First-principles data

r2SCAN meta-GGA run on NiPd5Si3 (Amm2) finished: cell volume per atom = 13.7 Å3/atom
PET-OMat-S (machine-learned potential) run on Ti2Ir3Sn2 (R3m) finished: cell volume per atom = 17.6 Å3/atom
r²SCAN+rVV10 run on Ni4CuSe8 (F-43m) finished: cell volume per atom = 18.8 Å3/atom
r2SCAN meta-GGA run on Rb5CuBi2 (R-3m) finished: cell volume per atom = 42.0 Å3/atom
Hartree-Fock run on NaLiMgZrSe4 (P2/m) finished: cell volume per atom = 23.6 Å3/atom
SevenNet-0 (machine-learned potential) run on Sn2Ge2SeTe3 (P-1) finished: cell volume per atom = 28.7 Å3/atom
HSE06 hybrid DFT run on LaZnAl (C2/m) finished: cell volume per atom = 23.4 Å3/atom
PET-OMAD-S (machine-learned potential) run on chalcopyrite zinc silicon arsenide (I-42d) finished: cell volume per atom = 21.4 Å3/atom